Simulation summary

r2SCAN meta-GGA gives SnGa₂Y₂ (space group Cmmm, no. 65) an electrons per atom (filled shells, Sn 5s) of 1.3, a band centre from the Fermi level (filled shells, Sn 5s) of -7.61 eV, an electrons per atom (filled shells, Sn 5p) of 2.9 and a band centre from the Fermi level (filled shells, Sn 5p) of -2.53 eV.
r2SCAN+rVV10 gives PdCs₂Br₂F₄ (space group I4/mmm, no. 139) an electrons per atom (filled shells, Cs 5p) of 6.0, a band centre from the valence band top (filled shells, Cs 5p) of -5.97 eV, an electrons per atom (filled shells, Pd 4d) of 7.9, a band centre from the valence band top (filled shells, Pd 4d) of -3.42 eV, an electrons per atom (filled shells, Br 4p) of 5.3 and a band centre from the valence band top (filled shells, Br 4p) of -1.01 eV.
r2SCAN meta-GGA predicts that Sr2LaSbO6 (space group Fm-3m) has an electrons per atom (filled shells, Sb 5p) of 1.0, a band centre from the valence band top (filled shells, Sb 5p) of -3.77 eV, an electrons per atom (filled shells, O 2p) of 5.0 and a band centre from the valence band top (filled shells, O 2p) of -1.63 eV.
r2SCAN meta-GGA predicts that GdYb(PO4)2 (space group I-4m2) has an electrons per atom (filled shells, Gd 5d) of 1.2, a band centre from the valence band top (filled shells, Gd 5d) of -3.36 eV, an electrons per atom (filled shells, Gd 4f) of 7.1, a band centre from the valence band top (filled shells, Gd 4f) of -1.84 eV, an electrons per atom (filled shells, Yb 5d) of 1.1 and a band centre from the valence band top (filled shells, Yb 5d) of -3.44 eV.
r2SCAN meta-GGA predicts that Pt₆CrSc (space group P4/mmm, no. 123) has an electrons per atom (filled shells, Sc 3d) of 1.9, a band centre from the Fermi level (filled shells, Sc 3d) of -3.20 eV, an electrons per atom (filled shells, Cr 3d) of 4.9, a band centre from the Fermi level (filled shells, Cr 3d) of -1.87 eV, an electrons per atom (filled shells, Pt 5d) of 8.9 and a band centre from the Fermi level (filled shells, Pt 5d) of -3.51 eV.
r2SCAN meta-GGA predicts that Gd2W3O12 (space group Pbcn) has an electrons per atom (filled shells, Gd 5d) of 1.0, a band centre from the valence band top (filled shells, Gd 5d) of -2.39 eV, an electrons per atom (filled shells, Gd 4f) of 7.1, a band centre from the valence band top (filled shells, Gd 4f) of -1.55 eV, an electrons per atom (filled shells, W 5d) of 3.1 and a band centre from the valence band top (filled shells, W 5d) of -3.18 eV.
r2SCAN+rVV10 predicts that C₁₁H₁₀AgF₃N₆O₃S (space group P1̄, no. 2) has an electrons per atom (filled shells, N 2p) of 3.2, a band centre from the valence band top (filled shells, N 2p) of -5.10 eV, an electrons per atom (filled shells, H 1s) of 0.7, a band centre from the valence band top (filled shells, H 1s) of -6.65 eV, an electrons per atom (filled shells, S 3p) of 1.4 and a band centre from the valence band top (filled shells, S 3p) of -6.72 eV.
r2SCAN meta-GGA predicts that GaZn₃Cu₁₂ (space group P4/mmm, no. 123) has an electrons per atom (filled shells, Ga 4p) of 2.9 and a band centre from the Fermi level (filled shells, Ga 4p) of -4.17 eV.